Calculated properties

Within r²SCAN, an O atom (bonded to 1 In and 2 Ga; 3.36 Å from the defect) at an O vacancy holding one H (charge -1; as H on metal; the missing O was bonded to 1 In and 2 Ga; nearest metals Ga at 1.6 Å, In at 1.7 Å, Ga at 2.1 Å, Ga at 3.2 Å and Ga at 3.8 Å) in amorphous indium gallium oxide with an atomic In:Ga ratio of 1:2 (remark: such values missed their lab check; a learned potential made the glass; metals trap two of the electrons, and in HSE06 such forms are almost never as stable as charge +1) is found to have a quadrupole coupling C_Q of ¹⁷O of 4.91 MHz and a field-gradient asymmetry η of 0.55.
Within LAK on r²SCAN geometries, an O atom (bonded to 1 Ga and 2 Zn; 3.89 Å from the defect) at interstitial H (charge -1; as a hydroxyl; nearest metals Zn at 2.5 Å, Ga at 2.5 Å, Zn at 2.6 Å, Ga at 2.7 Å and Zn at 2.8 Å) in amorphous Ga-Zn oxide (Ga:Zn = 1:2) (remark: such values missed their lab check; a learned potential made the glass; it may ionize in a larger cell; metals trap two of the electrons, and in HSE06 such forms are almost never as stable as charge +1) is found to have a quadrupole coupling C_Q of ¹⁷O of 5.24 MHz.
Within HSE06 on r²SCAN geometries, an O atom (bonded to 4 In; 3.57 Å from the defect) at an O vacancy holding one H (charge -1; as H on metal; the missing O was bonded to 3 In and 1 Zn; nearest metals In at 2.0 Å, In at 2.0 Å, Zn at 2.3 Å, In at 2.5 Å and In at 3.7 Å) in amorphous 5:1:3 indium-gallium-zinc oxide (remark: such values missed their lab check; a learned potential made the glass; it may ionize in a larger cell; metals trap two of the electrons, and in HSE06 such forms are almost never as stable as charge +1) is found to have a quadrupole coupling C_Q of ¹⁷O of 3.38 MHz.
Within r²SCAN, an O atom (bonded to 3 Ga and 1 Zn; to 3 Ga without the defect; 3.98 Å from the defect) at an O vacancy (charge +2; the missing O was bonded to 4 Zn; nearest metals Zn at 2.3 Å, Zn at 2.5 Å, Zn at 2.7 Å, Zn at 2.7 Å and Ga at 3.3 Å) in amorphous Ga-Zn oxide (Ga:Zn = 1:1) (remark: such values missed their lab check; a learned potential made the glass) is found to have a quadrupole coupling C_Q of ¹⁷O of 3.35 MHz and a field-gradient asymmetry η of 0.52.
An O atom (bonded to 2 In and 2 Zn; 2.59 Å from the defect) at an O vacancy holding one H (charge +1; as H on metal; the missing O was bonded to 2 In and 2 Zn; nearest metals Zn at 1.9 Å, In at 2.1 Å, In at 2.2 Å, Zn at 2.7 Å and Zn at 3.4 Å) in amorphous indium zinc oxide with an atomic In:Zn ratio of 1:2 was studied in r²SCAN (remark: such values missed their lab check; a learned potential made the glass; includes a lasting rearrangement of the glass), where its quadrupole coupling C_Q of ¹⁷O equals -2.00 MHz and its field-gradient asymmetry η equals 0.27.
An O atom (bonded to 2 Ga and 1 Zn at 1.80 to 1.99 Å) (the higher in coupling of 2 such) in amorphous Ga-Zn oxide (Ga:Zn = 2:1) (defect-free, quenched sample 3) was studied in r²SCAN with semicore states (remark: such values missed their lab check; a learned potential made the glass), where its quadrupole coupling C_Q of ¹⁷O equals 5.78 MHz.
An O atom (bonded to 1 In and 2 Ga; 3.41 Å from the defect) at interstitial H (charge +1; as a hydroxyl; nearest metals Ga at 2.4 Å, In at 2.6 Å, Ga at 2.8 Å, Ga at 2.9 Å and In at 3.0 Å) in amorphous indium gallium oxide with an atomic In:Ga ratio of 2:1 was studied in r²SCAN (remark: such values missed their lab check; a learned potential made the glass), where its quadrupole coupling C_Q of ¹⁷O equals 5.07 MHz and its field-gradient asymmetry η equals 0.54.
Within HSE06 on r²SCAN geometries, an O atom (bonded to 3 In; 3.11 Å from the defect) (the higher in coupling of 2 such) at an O vacancy with one H 2.6 Å away (charge -1; as H on metal; the missing O was bonded to 1 In, 1 Ga and 1 Zn; the metals nearest to the vacant site are In at 1.5 Å, Ga at 1.6 Å, Ga at 2.6 Å, Ga at 3.5 Å and Ga at 3.6 Å) in amorphous InGaZnO$_{4}$ (a-InGaZnO$_{4}$) (remark: such values missed their lab check; a learned potential made the glass; the structure isn't a minimum in HSE06; metals trap two of the electrons, and in HSE06 such forms are almost never as stable as charge +1) is found to have a quadrupole coupling C_Q of ¹⁷O of 5.36 MHz.
Within LAK on r²SCAN geometries, an O atom (bonded to 2 In and 2 Zn at 1.98 to 2.25 Å) in amorphous In-Ga-Zn oxide (In:Ga:Zn = 5:1:6) (defect-free, quenched sample 7) (remark: such values missed their lab check; a learned potential made the glass) is found to have a quadrupole coupling C_Q of ¹⁷O of -1.39 MHz.
An O atom (neighbours In at 2.08 Å (which has 5 O), In at 2.22 Å (6 O), In at 2.44 Å (5 O), In at 2.52 Å (5 O); 3.9 Å from the defect) at an O vacancy holding two H (charge 0; as two H on metals; the missing O was bonded to 3 In and 1 Zn; nearest metals In at 2.1 Å, In at 2.1 Å, Zn at 2.3 Å, In at 2.5 Å and Zn at 2.9 Å) in amorphous 3:1:1 indium-gallium-zinc oxide was studied in LAK on r²SCAN geometries (remark: such values missed their lab check; a learned potential made the glass), where its quadrupole coupling C_Q of ¹⁷O equals -3.20 MHz and its field-gradient asymmetry η equals 0.48.
Within HSE06 on r²SCAN geometries, an O atom (bonded to 2 In and 1 Ga; to 2 In and 2 Ga without the defect; 2.41 Å from the defect) at an O vacancy (charge 0; the missing O was bonded to 1 In and 2 Ga; nearest metals Ga at 1.6 Å, In at 1.7 Å, Ga at 2.2 Å, Zn at 2.9 Å and In at 3.1 Å) in amorphous 2:3:1 indium-gallium-zinc oxide (remark: such values missed their lab check; a learned potential made the glass; the sign means little, as η is near 1) is found to have a quadrupole coupling C_Q of ¹⁷O of -4.92 MHz.
Within r²SCAN with semicore states, an O atom (bonded to 2 In and 1 Ga at 1.82 to 2.36 Å) in amorphous 3:2:1 indium-gallium-zinc oxide (defect-free, quenched sample 7) (remark: such values missed their lab check; a learned potential made the glass) is found to have a quadrupole coupling C_Q of ¹⁷O of 5.94 MHz.